Simulation summary

When Ti on Ni's site in amorphous Ni55W45 (mean over sites) is calculated with DFT-r2SCAN (remark: not checked against measurements; a learned potential made the glass; only 1 site gave a value; sites were chosen for an easy hop of the host's atom), the barrier to hop into a neighbouring Ni vacancy is 0.07 eV.

We ran PBEsol on r2SCAN geometries on Nb on Ni's site in amorphous Ni55W45 (mean over sites) (remark: not checked against measurements; a learned potential made the glass; only 1 site gave a value; sites were chosen for an easy hop of the host's atom) and found that its barrier to hop into a neighbouring Ni vacancy is 0.05 eV.

We ran DFT-r2SCAN on lithium in place of an nickel atom in amorphous Ni50Ta50 (mean over sites) (remark: not checked against measurements; a learned potential made the glass; some hops end in hardly any well; only 2 sites gave a value; sites were chosen for an easy hop of the host's atom) and found that its barrier to hop into a neighbouring Ni vacancy is 1.13 eV.